Calculated properties

Compound & System & Functional & Remark & Result \\
\hline
6-cation-layer (100) free-standing slab of AlN in the body-centred tetragonal (P42/mnm) phase & indexed on a 5.3 × 5.3 × 3.1 Å cell, 2×1 cell, with 2 HF taken up on each face per 33 Å² cell & r2SCAN+rVV10 & not checked against measurements & cation-plane spacing d(1–2), numbered from the outermost plane, mean of top and bottom 2.682 Å; cation-plane spacing d(2–3), numbered from the outermost plane, mean of top and bottom 2.651 Å; cation-plane spacing d(3–4), numbered from the outermost plane, mean of top and bottom 2.645 Å \\
(11$\bar{2}$0) slab in vacuum with 10 cation layers cleaved from bulk wurtzite ZnO (space group P6_3mc) & with 1 × (O replaced by 2 Cl) on each face per 29 Å² cell & r2SCAN+rVV10 & not checked against measurements & cation-plane spacing d(1–2), numbered from the outermost plane, mean of top and bottom 1.778 Å; cation-plane spacing d(2–3), numbered from the outermost plane, mean of top and bottom 1.510 Å; cation-plane spacing d(3–4), numbered from the outermost plane, mean of top and bottom 1.678 Å; cation-plane spacing d(4–5), numbered from the outermost plane, mean of top and bottom 1.578 Å; cation-plane spacing d(5–6), numbered from the outermost plane, mean of top and bottom 1.647 Å \\